Calculated properties

compound; space group; system; functional; remark; result
Mg2Pb3Se3TeS; Imm2; -; HSE; -; optical transition energy (median) 3.541 eV
TiS2; P63mc; sheet, 5 layers; HSE06+D3; doubtful; E_vac − E_VBM 6.24 eV
Cu3PS4; P-43m; -; r²SCAN; -; near-Fermi-level density of states (DOS, window half-width ≈ 0.4 eV) 0.164 states/eV per atom
Nb5CrMn4; P4/mmm; (110) surface plane, 6.4-Å-thick slab; PET-OMat-S (machine-learned potential); -; specific surface energy 2.42 J m⁻²
PdAl2; Fm-3m; -; AM05; -; near-Fermi-level density of states (DOS, window half-width ≈ 0.4 eV) 0.394 states/eV per atom
LaCuS2; P2_1/c; antimony incorporated on the sulfur sublattice (Sb_S) (3-fold site), 1 out of 16; r²SCAN; -; substitutional energy 2.77 eV
AgGaSTe; Cc; -; LDA; -; electron effective mass 0.06 m_0
Ta5Mo2; I4/mmm; -; OFR2; -; theoretical bandgap energy 0.00 eV
Ru2CoAl3; P4/nmm; neutral C interstitial, 24-atom cell, from the pure elements; LDA; doubtful: it includes the strain energy of another functional's geometry; ΔEf 1.33 eV
Pd7Al; Fm-3m; neutral palladium-on-aluminum antisite (Pd_Al), supercell size: 32 atoms; r²SCAN; -; "average outward relaxation of the first-neighbor shell around the defect 0.044 Å; maximum atomic displacement in the host lattice 0.044 Å"
Gd7RuI12; R-3; -; SevenNet-l3i5+D3(BJ) (machine-learned potential); -; "modulus of rigidity (Hill average) 8.26 GPa; Young's modulus (Voigt–Reuss–Hill average) 21.98 GPa; elastic stiffness coefficient c11 33.75 GPa; elastic stiffness coefficient c12 16.91 GPa; elastic stiffness coefficient c13 16.06 GPa; elastic stiffness coefficient c33 29.18 GPa"
TaW4Si10; I4/mmm; germanium incorporated on the silicon sublattice (Ge_Si) (site 5 of 5), 10% Ge substitution; HISS; -; near-Fermi-level density of states (DOS, window half-width ≈ 0.4 eV) 0.121 states/eV per atom
davemaoite (calcium metasilicate); Pm-3m; molybdenum incorporated on the silicon sublattice (Mo_Si), 1 out of 8; r²SCAN; doubtful: differences from other cells or methods may come from unequal k-meshes, smearings or other settings; maximum local spin moment 1.171 μ_B
AuO; P2_1/c; (110) surface plane, 7.8-Å-thick slab; HISS; -; theoretical bandgap energy 0.98 eV
ScInSe2; R3m; phosphorus incorporated on the selenium sublattice (P_Se) (site 2 of 2), 1 out of 14; r²SCAN; -; "a-axis lattice constant 3.895 Å; unit-cell parameter c 23.32 Å; doped-site bond distance d_avg, averaged over the 3 nearest neighbours 2.675 Å; relative change in volume per atom -0.112 %"
CaBe2Ge2-type ThCo2P2; -; bismuth incorporated on the phosphorus sublattice (Bi_P) (4-fold site), 1 out of 12; GGA-PBEsol; -; "near-Fermi-level density of states (DOS, window half-width ≈ 0.4 eV) 0.457 states/eV per atom; spin polarisation near the Fermi level -0.01 %; total spin moment per cell 3.531 μ_B; maximum local spin moment 0.718 μ_B"